DFT results

## CeMgPd₅P₂ (P4/mmm)
DFT (r2SCAN) results
small-sphere absorption in water over the 400–700 nm range: 19 μm²/μm³
small-sphere absorption in water over the 700–1350 nm range: 3.7 μm²/μm³

## ZnIrF₆ (R3̄)
DFT (r2SCAN) results
density-of-states mass of conduction electrons: 17 m0
electron effective density of states (Nc) at 300 K: 1.7e+21 cm^-3
ΔE to next CB (same spin): 2.45 eV
spin splitting between the conduction band edges: 2.22 eV
m_h*: 9.8 m0
hole density-of-states effective mass: 18 m0

## VMo5Cr4 (P4/mmm)
DFT (r2SCAN) results
bulk elastic modulus: 234 GPa

## SrNiF6 (R-3)
r²SCAN+U results
average electron effective mass: 6.80 m0

## Y₅Ir₂Ge (I4/mcm)
DFT (r2SCAN) results
calculated E_g^SOC: 0.00 eV

## CsAl₃P₆O₂₀ (Aea2)
DFT (r2SCAN) results
energy separation between the two highest valence bands: 0.00 eV

## FrMn(HSO₄)(SO₄)·2H₂O (P1)
r²SCAN+U results
ΔH_f: -1.57 eV per atom

## Cr₂GeTe₆ (P3̄1m)
hybrid DFT (HSE06) results
calculated E_gap: 0.00 eV

## ScZr₅N₆ (C2/m)
DFT (r2SCAN) results
real part of the dielectric constant at a wavelength of 633 nm: -12
ε_2 at 633 nm: 1.4

## Ba₃Fe₂O₇ (I4/mmm)
hybrid DFT (HSE06) results
calculated E_gap: 0.00 eV

## WMoTe₃Se (P6̄m2)
r²SCAN+rVV10 shifted to the HSE06 gap results
n(E ⊥ c) at 589 nm: 4.65
refractive index n_c at 589 nm: 3.98

## Zn₂V₂O₇ (P1̄)
DFT (r2SCAN) results
elastic stiffness C45: 1.8 GPa
elastic stiffness C46: -1.8 GPa
elastic stiffness C56: 2.2 GPa